Computed values

| Formula | System | Theory | Remark | NQCC C_Q for ¹⁷O [MHz] |
|---|---|---|---|---|
| InGaZnO$_4$ (amorphous, low density, 5.24 g/cm³) | O atom (bonded to 2 In and 2 Zn at 1.99 to 2.16 Å), undefected host, quenched structure no. 2 | HSE06 on r2SCAN geometries | such values missed their lab check; a learned potential made the glass | -2.75 |